a-Ga-Zn-O (cation ratio Ga:Zn = 1:5), Zn atom (neighbours O at 2.00, 2.01, 2.02 and 2.16 Å; H at 1.77 Å; nearest metal Zn at 2.92 Å; 1.77 Å from the defect) at interstitial H (charge -1; as H on metal; nearest metals Zn at 1.8 Å, Zn at 1.8 Å, Zn at 2.6 Å, Zn at 2.8 Å and Zn at 2.8 Å) by LAK ΔSCF on r²SCAN geometries (remark: not checked against measurements; a learned potential made the glass; usually not the lowest form at this charge; without the cell's charged background, about 0.2 eV higher per unit of positive charge) => core-level Zn 2p binding-energy shift (relative to its element's mean in the defect-free film) -0.46 eV